{"formula": "Rb₄LiMn₃F₁₂", "sg": "Im3̄m, No. 229", "xc": "r²SCAN+U", "nearest neighbours (Mn–F) [Å]": 2.00, "nearest neighbours (Li–F) [Å]": 2.17, "nearest neighbours (Rb–F) [Å]": 2.95}
{"formula": "Rh4CuIn3", "sg": "P4/mmm", "xc": "DFT-r2SCAN", "resistivity times mean free path along worst axis [×10⁻¹⁶ Ω m²]": 15.9}
{"formula": "Zn2SnSiAs4", "sg": "I-4", "xc": "GW (G₀W₀@r²SCAN)", "calculated least direct gap [eV]": 1.41, "quasiparticle weight at valence top": 0.77, "quasiparticle weight at conduction bottom": 0.78, "calculated band gap with spin-orbit coupling [eV]": 1.31, "calculated least direct gap with spin-orbit coupling [eV]": 1.31}
{"formula": "La₄PtGa₃", "sg": "Pmm2, No. 25", "xc": "DFT-r2SCAN", "mean Bader charge (La) [e]": 1.29, "mean Bader charge (Pt) [e]": -1.77, "mean Bader charge (Ga) [e]": -1.12}